First-principles data

Crystal; Space group; Case; Theory; Remark; Result
cubic Au; Fm-3m; B interstitial (B_i), in equilibrium with B2H6 and H2 at 1 bar each, compound phases excluded; DFT (r2SCAN); this method missed its lab check on heats of solution; "log10 of the solubility in B atoms per host atom (100 °C) -19.2; log10 of the solubility in B atoms per host atom (400 °C) -8.2; log10 of the solubility in B atoms per host atom (800 °C) -3.0"
trigonal Al3Ni2; P-3m1; B interstitial (B_i), host Ni forced off its site and replaced there by B, exposed to 1 bar B2H6 + 1 bar H2, compound formation suppressed; DFT (r2SCAN); "not checked against measurements; the lowest interstitial has a host atom off its site, which may take a high barrier to reach; in the undisturbed crystal it would dissolve less, bind to vacancies more strongly and perhaps move faster"; "log10 of the solubility in B atoms per host atom (100 °C) -15.9; log10 of the solubility in B atoms per host atom (400 °C) -6.0"
WC; P-6m2; interstitial B, under 1 bar each of B2H6 and H2, if no compound forms; r²SCAN+rVV10 on rescaled r²SCAN geometries; not checked against measurements; log10 of the solubility in B atoms per host atom (100 °C) -4.2